DFT results

PtNi2Si4 (space group R-3m, #166) by HSE (remark: without LO-TO splitting) → ω_max(Γ) 389 cm⁻¹
Zr2CrHf2Mn (space group Cmcm) by PET-OMat-S (machine-learned potential) (remark: without LO-TO splitting) → ω_max(Γ) 257 cm⁻¹
Ba2Pt2Pd2Sb3 (space group I-4m2, #119) by GGA-PBEsol (remark: without LO-TO splitting) → ω_max(Γ) 204 cm⁻¹
MoNi5Si6 (space group P4mm, #99) by GGA-PBEsol (remark: without LO-TO splitting) → ω_max(Γ) 430 cm⁻¹
LuCrRh6 (space group P4/mmm, #123) by GGA-PBEsol (remark: without LO-TO splitting) → ω_max(Γ) 250 cm⁻¹
Pr2ZrO2 (space group I4/mmm, #139) by MACE-MPA-0 (machine-learned potential) (remark: without LO-TO splitting) → ω_max(Γ) 427 cm⁻¹
RuIr3Ni4Ge4 (space group P3m1) by PET-OMat-S (machine-learned potential) (remark: without LO-TO splitting) → ω_max(Γ) 282 cm⁻¹
Mn2FeAs (space group F-43m) by GGA-PBEsol (remark: without LO-TO splitting) → ω_max(Γ) 269 cm⁻¹